Calculated properties

According to a mean-field microkinetic model on optB88-vdW//rev-vdW-DF2 (worse than guessing on published processes), thermal atomic layer deposition of iridium on Ir(211) from the CpIr(CO)₂ precursor and O2 co-reactant (doses: 10 Pa for 2 s then 100 Pa for 10 s, with 5 s purges) (remark: this model missed its lab check; every site acts as a step edge in the model; the precursor already loosens a ligand as it lands; the model has no sink for the precursor's carbon, so any that stays limits growth; no growth of Ir, with solid C favoured; that may be false, as this functional puts deposition too far uphill; not yet steady) has a net Ir growth per cycle (100 °C) of 0.018 atoms/nm².